## B4CN4 [Cm]
HSE06 hybrid DFT results
theoretical least direct gap: 2.48 eV

## VCrGe2 [Amm2]
r2SCAN meta-GGA results
net moment: 0.00 μB/atom

## CuY [Cmcm]
r2SCAN meta-GGA results
net moment: 0.00 μB/atom

## SnFeNiMgSe4 [Pmmn]
r2SCAN+rVV10 results
density: 5.49 g/cm³
energy above competing phases: 66 meV/atom
cohesive energy: 3.85 eV/atom
states at Fermi level: 0.55 per eV per atom

## hexagonal pentavanadium trisilicide
r2SCAN meta-GGA results
density: 5.36 g/cm³
energy above competing phases: 45 meV/atom
cohesive energy: 5.25 eV/atom
states at Fermi level: 0.56 per eV per atom
experimental value: density 5.27 g/cm³ (hexagonal, stabilized by carbon, boron or nitrogen)

## RuPdYO5 [Pnma]
r2SCAN meta-GGA results
largest atomic moment: 1.39 μB
magnetisation: 0.00 T
lead of parallel spins over the best other order: -52 meV per magnetic atom

## CuNiSi2 [P-4m2], no spin
r2SCAN meta-GGA results
volume: 12.6 Å³/atom

## Cr2SrLi2Se5 [P63/mmc]
r2SCAN meta-GGA results
remark: the magnetic order is undecided
net moment: 0.63 μB/atom

## Zr3ScN5 [P-1]
r2SCAN meta-GGA results
theoretical least direct gap: 1.42 eV

## SnHgK2 [Cmcm]
r2SCAN meta-GGA results
volume: 37.6 Å³/atom

## Au7Pd3Ni [Cm]
r2SCAN meta-GGA results
energy of formation: -0.05 eV/atom

## RuYO4 [P21/c]
r2SCAN meta-GGA results
energy of formation: -2.30 eV/atom

## α-quartz germanium oxide [P3121]
r2SCAN meta-GGA results
density: 4.26 g/cm³
energy above competing phases: 58 meV/atom
cohesive energy: 4.95 eV/atom
experimental value: density 4.28 g/cm³ (hexagonal quartz-like), cohesive energy 4.9094 eV per atom (hexagonal, 0 K)

## RuSr4O6 [R-3c]
r2SCAN meta-GGA results
energy of formation: -2.58 eV/atom

## ScNiSe [P4/nmm]
r2SCAN+rVV10 results
largest atomic moment: 0.70 μB
magnetisation: 0.00 T
lead of parallel spins over the best other order: -65.3 meV per magnetic atom

## NbSi [Cmcm], (101) surface plane
r2SCAN meta-GGA results
work function: 4.37 eV

## magnesium silicon diphosphide [Pna21]
r2SCAN meta-GGA results
energy of formation: -0.52 eV/atom

## Mn3Ir13 [R-3m]
r2SCAN meta-GGA results
volume: 14.1 Å³/atom

## LuCo3Cr4O12 [Im-3], (100) surface
r2SCAN meta-GGA results
ionization energy: 4.80 eV

## β-cadmium monouranate, no spin
r2SCAN meta-GGA results
energy of formation: -2.66 eV/atom

## Fe2GeO5 [I41/amd]
r2SCAN+U results
energy of formation: -1.71 eV/atom

## Ga5Cr3Sr [P4/nmm]
r2SCAN meta-GGA results
density: 6.18 g/cm³
energy above competing phases: 44 meV/atom
cohesive energy: 3.19 eV/atom
states at Fermi level: 0.22 per eV per atom

## Ag2CsF5 [C2/c]
r2SCAN meta-GGA results
volume: 18.5 Å³/atom

## Fe3NS2 [C2]
r2SCAN meta-GGA results
theoretical band gap: 0.00 eV

## BeHgTe2 [P42/m], (111) surface plane
r2SCAN+rVV10 results
surface energy: 0.30 J/m2

## Fe2Co3Sn [P-3m1]
r2SCAN meta-GGA results
volume: 12.7 Å³/atom

## MnZnGeO4 [Pnma]
r2SCAN+U results
largest atomic moment: 4.24 μB
magnetisation: 0.00 T
lead of parallel spins over the best other order: -15 meV per magnetic atom

## W2Fe2O9 [C2/c]
r2SCAN+U results
net moment: 0.00 μB/atom

## BeB2O4 [Pmn21]
r2SCAN meta-GGA results
net moment: 0.00 μB/atom

## Mn3ZnCu2O8 [P4332]
r2SCAN+rVV10 results
theoretical band gap: 0.53 eV

## PtRh3Mn4 [P4/mmm]
r2SCAN meta-GGA results
bulk modulus: 166 GPa

## Nb2Mn3Ge [P63/mmc]
r2SCAN meta-GGA results
bulk modulus: 128 GPa